compound	system	functional	remark	N_broken (back bonds, per cell)
HF/Si(111)-(2×2) (adatoms plus rest atoms) at 0.7 HF nm⁻², from the clean surface	cell area 1.53 nm²	r²SCAN+rVV10	a rebuilt layer, which a real surface needn't reach	6
a rearranged form of bare β-Si3N4(0001), after adsorbing 1.3 HF per nm²	1.50 nm² cell	r²SCAN+rVV10	-	0